Computed values

We ran HSE06 on Nᵢ in beta-Ga₂O₃ (electrically neutral, paramagnetic with 1 unpaired e⁻) and found that its shortest N–O interatomic distance is 1.32 Å, its k_stretch(N–O) for the nearest O is 45.7 eV/Å², its shortest N–Ga interatomic distance is 1.88 Å, its k_stretch(N–Ga) for the nearest Ga is 14.7 eV/Å², its interatomic distance r_N–Ga (2nd nearest Ga) is 1.93 Å and its bond-stretching force constant between nitrogen and its 2nd closest gallium atom is 11.8 eV/Å².